crystal & symmetry & functional & inertial (conductivity) effective mass at 300 K with 10²⁰ holes/cm³ [m_0] & thermopower at 300 K for hole doping of 10²⁰ cm⁻³ within the constant scattering time approximation [uV/K] & ratio of the maximum n-type power factor along the best axis to the worst-axis power factor at the same carrier concentration and 300 K & p-type PF_best/PF_worst at 300 K and the optimal doping for the best axis & N$_v$*K* for electrons (n = 10²⁰ cm⁻³, T = 300 K) & complexity factor N$_v$*K* at a hole doping level of 10²⁰ cm⁻³ and T = 300 K \\
\hline
rhombohedral GaSi$_2$As & R3m & Boltzmann transport at a constant relaxation time (r²SCAN's bands fitted to HSE06's, with spin-orbit coupling) & 0.91 & 83 & 391.7 & 2.7 & 6.1 & 0.6 \\